Simulation summary

Cu7S5SeTe [R3m] (9 GPa) was studied in DFT (PBEsol), where its mean density of states in a window of roughly ±0.4 eV centred on E_F equals 0.620 states/eV per atom.
Within MS1, TaWMo2S8 [Cm] (-1.2% equibiaxial strain in (100)) is found to have a mean density of states in a window of roughly ±0.4 eV centred on E_F of 0.260 states/eV per atom.
Fe3Al4 [C2/m] was studied in r2SCAN meta-GGA, where its mean density of states in a window of roughly ±0.4 eV centred on E_F equals 0.490 states/eV per atom and its highest spin magnetic moment among all atomic sites equals 2.343 μB.
Within DFT (PBEsol), ZrIr2SiGe [I4mm] is found to have a mean density of states in a window of roughly ±0.4 eV centred on E_F of 0.362 states/eV per atom.
Ni5Co2SiGe3 [P3m1] was studied in v2-sregTM, where its mean density of states in a window of roughly ±0.4 eV centred on E_F equals 0.656 states/eV per atom.
Within r2SCAN meta-GGA, FeCN2 [P-6m2] is found to have a mean density of states in a window of roughly ±0.4 eV centred on E_F of 0.340 states/eV per atom and a highest spin magnetic moment among all atomic sites of 3.496 μB.
Within HISS, Cr3Hf2Ta3C8 [P2/m] (+1.5% uniaxial strain along [001]) is found to have a mean density of states in a window of roughly ±0.4 eV centred on E_F of 0.144 states/eV per atom, an electron spin polarization in an energy window around E_F of 31.09 % and a highest spin magnetic moment among all atomic sites of 2.564 μB.
Within r2SCAN meta-GGA, Ag3TeSe4 [Imma] is found to have a mean density of states in a window of roughly ±0.4 eV centred on E_F of 0.442 states/eV per atom and an energy measured from that of the C2/m ordering with an unlike-pair fraction of 42% of -10.68 meV per atom.
Within mBEEF, TaCu6Al5 [Cmmm] (+1.6% equibiaxial strain in (001)) is found to have a mean density of states in a window of roughly ±0.4 eV centred on E_F of 0.392 states/eV per atom.
V6TeSe [P3] (12 GPa) was studied in BLYP, where its mean density of states in a window of roughly ±0.4 eV centred on E_F equals 0.602 states/eV per atom.
Within HSE06 hybrid DFT, SnSTe [Pm] (Pm configuration, 43% heteroatomic pairs) (remark: doubtful: a label or description may not fit the structure that was computed) is found to have a mean density of states in a window of roughly ±0.4 eV centred on E_F of 0.159 states/eV per atom.
Se [Cmme] (6 GPa) was studied in optPBE-vdW, where its mean density of states in a window of roughly ±0.4 eV centred on E_F equals 0.549 states/eV per atom.
Zn2SbTi3O8 [R-3m] was studied in DFT-LDA, where its mean density of states in a window of roughly ±0.4 eV centred on E_F equals 0.358 states/eV per atom.
Within r2SCAN meta-GGA, Al7N3As3Sb [Imm2] is found to have a mean density of states in a window of roughly ±0.4 eV centred on E_F of 0.109 states/eV per atom.
Within vdW-DF3-opt1, Ca4Zn2N2BiSb [P4/mmm] (P4/mmm order with 0% unlike pairs) is found to have a mean density of states in a window of roughly ±0.4 eV centred on E_F of 0.136 states/eV per atom.
Fe9Al8In4 [P1] (+2.25% equibiaxial strain in (100)) was studied in r2SCAN meta-GGA, where its mean density of states in a window of roughly ±0.4 eV centred on E_F equals 0.422 states/eV per atom, its electron spin polarization in an energy window around E_F equals -38.83 % and its highest spin magnetic moment among all atomic sites equals 2.626 μB.
Within DFT-LDA, Sc7Ni2Te2 [Imm2] (+3% uniaxial strain along [100], other dimensions held) is found to have a mean density of states in a window of roughly ±0.4 eV centred on E_F of 1.029 states/eV per atom.
Zr8Pt4Zn3Hg [Immm] (-1.5% equibiaxial strain in (001)) was studied in r2SCAN meta-GGA, where its mean density of states in a window of roughly ±0.4 eV centred on E_F equals 0.949 states/eV per atom, its E_strained − E_unstrained equals 3.169 meV per atom and its average in-plane normal stress (+ tensile, − compressive) equals -1.229 GPa.
Ta2TiWCo8 [P-4m2] (8 GPa) was studied in N12, where its mean density of states in a window of roughly ±0.4 eV centred on E_F equals 1.553 states/eV per atom, its electron spin polarization in an energy window around E_F equals -6.44 % and its highest spin magnetic moment among all atomic sites equals 0.235 μB.
TaNi7 [C2/m] (NM calculation) was studied in DFT (PBEsol), where its mean density of states in a window of roughly ±0.4 eV centred on E_F equals 1.427 states/eV per atom and its total energy relative to the FM-initialised calculation equals 0.00 meV per Ni atom.
Within r²SCAN+D3(BJ), HfZr2PtTe8 [P2/m] is found to have a mean density of states in a window of roughly ±0.4 eV centred on E_F of 0.279 states/eV per atom.
Cu2C3S3 [P-1] was studied in DFT-LDA, where its mean density of states in a window of roughly ±0.4 eV centred on E_F equals 0.247 states/eV per atom.
Nb2MnSe4 [C2/m] (magnetic moments reversed on every other (010) plane) was studied in r2SCAN meta-GGA, where its mean density of states in a window of roughly ±0.4 eV centred on E_F equals 0.337 states/eV per atom and its highest spin magnetic moment among all atomic sites equals 4.129 μB.
Li3CdIr4Rh4Al4 [P-43m] was studied in DFT (PBEsol) (remark: doubtful), where its mean density of states in a window of roughly ±0.4 eV centred on E_F equals 0.615 states/eV per atom.